Simulation summary

amorphous indium gallium zinc oxide with an atomic ratio of In:Ga:Zn = 4:1:1, O atom (bonded to 3 In and 1 Zn; 3.79 Å from the defect) at interstitial H (charge +1; as a hydroxyl; nearest metals Zn at 2.4 Å, In at 2.5 Å, In at 2.6 Å, In at 2.7 Å and In at 2.7 Å) by LAK on r2SCAN geometries (remark: such values missed their lab check; a learned potential made the glass) => ¹⁷O C_Q 1.32 MHz
polar orthorhombic (Pca21) HfO2 with Lu on 12.5% of the cation sites and compensating vacancies on 3.12% of the O sites, stress-free, one quasi-random Hf28Lu4O62 cell by r2SCAN (remark: not checked against measurements) => a-axis lattice constant 5.249 Å, unit-cell edge b 5.057 Å, lattice constant c 5.109 Å
hexagonal ruthenium (space group No. 194), substitutional Al-Al pair on Ru sites, 96-site cell, d_pair = 2.74 Å, site-to-site distance 2.65 Å, 4 host neighbors in common by r2SCAN (remark: this method missed its lab check on indium's pairs in Cu and Ag; the interaction reaches far, so further shells and periodic images may matter) => binding energy Eb (positive values indicate an attractive interaction) 0.079 eV
104-degree asymmetric boundary joining the (2 -3 5) and (-1 0 -1) faces of two MnP-type NiSi grains by r2SCAN (remark: may depend on the cell's size) => radius of the largest sphere containing no nuclei 2.14 Å
MoSi2 thermal ALD with alternating MoBr4 and SiH3CH3 pulses, MoBr4 first, on Si-terminated tetragonal MoSi2(112), doses: 10 Pa for 2 s then 100 Pa for 10 s, with 5 s purges by a mean-field microkinetic model on r2SCAN+rVV10//rev-vdW-DF2 (worse than guessing on published processes) (remark: this model missed its lab check; growth from the precursor alone may be false; some by-products' volatility is assumed; saturation is unsure, as dense layers rebuild the surface; self-limited growth, with solid SiC favoured; the amount may depend on the film's assumed reach; the outcome rests on a by-product's vapour pressure, which is very unsure) => net Mo GPC at 400 °C 8.0 atoms/nm², net Si GPC at 400 °C 16 atoms/nm²
a free-standing (110) film of 8 cation layers cut from tetragonal (P42/nmc) HfO2, indexed on a 3.6 × 3.6 × 5.2 Å cell, with 2 H2O taken up on each face per 26 Å² cell by HSE06 on r2SCAN+rVV10 geometries (remark: not checked against measurements; it may have no barrier to the lower form; only metastable) => E_rel w.r.t. monoclinic P21/c bulk and H2O(g) at 0 K 126.1 meV per cation
amorphous In-Ga-Zn oxide (In:Ga:Zn = 1:1:4), O atom (bonded to 1 In, 1 Ga and 1 Zn; 3.44 Å from the defect) at an O vacancy (charge 0; the missing O was bonded to 1 In and 3 Zn; nearest metals Zn at 1.5 Å, Zn at 1.7 Å, Zn at 1.8 Å, In at 2.3 Å and Zn at 3.3 Å) by r2SCAN (remark: not checked against measurements; a learned potential made the glass; with the core hole its sign may differ) => O 1s XPS binding energy shift (initial-state approximation) referenced to the mean of all O sites in the defect-free film -0.05 eV, initial-state chemical shift of the O 1s XPS binding energy from the same atom's defect-free value -0.01 eV
Al(N(CH3)2)(EtCp) adsorbed on Al-terminated RuAl(100) by rev-vdW-DF2 (remark: this method missed its lab check) => formation energy (reference phases: Al(s), CH4(g), NH3(g), H2(g)) 6.79 eV
thermal ALD of CuAl2 on Al-terminated θ-CuAl2(001) from Cu(P(CH3)3)(acac), then AlCl3, then H2, doses: 10 Pa for 2 s then 100 Pa for 10 s then 100 Pa for 10 s, with 5 s purges, acac: acetylacetonate by a mean-field microkinetic model on r2SCAN+rVV10//rev-vdW-DF2 (worse than guessing on published processes) (remark: this model missed its lab check; the precursor already loosens a ligand as it lands; the model has no sink for the precursor's carbon, so any that stays limits growth; saturation is unsure, as dense layers rebuild the surface; no growth of CuAl2, with solid Al2O3 favoured; that may be false, as this functional puts deposition too far uphill) => net Al GPC at 100 °C 0.00 atoms/nm², net Cu GPC at 100 °C 0.00 atoms/nm², net Al GPC at 200 °C 0.00 atoms/nm², net Cu GPC at 200 °C 0.00 atoms/nm², net Al GPC at 300 °C 0.00 atoms/nm², net Cu GPC at 300 °C 0.00 atoms/nm²
Cr–Re pair (neutral atoms, isolated), lowest-energy electronic solution found, vs. two non-interacting atoms by scalar-relativistic r2SCAN (remark: not checked against measurements; lacks spin-orbit coupling, which matters here) => V(r = 1.6 Å) 1.746 eV, V(r = 1.8 Å) -0.805 eV, V(r = 2 Å) -1.476 eV
Y/Ta co-substituted rutile TiO2 (1 Y and 1 Ta per 8 f.u., each replacing one Ti), lowest-energy configuration found, relaxed to zero stress, space group Cm by r2SCAN+rVV10 (remark: not checked against measurements) => effective CN of Y atoms 6, maximum atomic displacement of Y relative to its ideal position 0.01 Å, average Ta bond length 1.981 Å, shortest Ta bond length 1.941 Å, effective CN of Ta atoms 5.9, maximum atomic displacement of Ta relative to its ideal position 0.09 Å
the gas-phase reaction ZrCl3(NMe2) → ZrHCl3 + MeN=CH2 by transition-state theory on ωB97M(2)//PBE0-D3(BJ) (remark: not checked against measurements; the saddle lies below the separated products) => log10 k∞ (s⁻¹) at 200 °C -8.1, log10 k∞ (s⁻¹) at 300 °C -4.3, log10 k∞ (s⁻¹) at 400 °C -1.7